DFT results

A neutral selenium vacancy (VSe) (site 1 of 2) in Sn2S2SeTe (P1, no. 1) (24-atom supercell, referenced to the pure elements) was studied in vdW-DF2 (remark: doubtful: it includes the strain energy of another functional's geometry), where its defect formation enthalpy ΔHf equals 0.45 eV. Within PBEsol, a neutral carbon vacancy (VC) in hexagonal diamond (C) (72-atom supercell, referenced to the pure elements) is found to have a defect formation enthalpy ΔHf of 6.49 eV. In the lab, C (graphite, P63/mmc) shows a vacancy formation energy of 7 eV.